DFT results

crystal	space group	case	theory	defect formation enthalpy ΔH_f [eV]
PdTeSe	P3m1, no. 156	neutral H interstitial defect (Hᵢ), 27-atom simulation cell, with respect to the elemental phases	PBEsol	0.69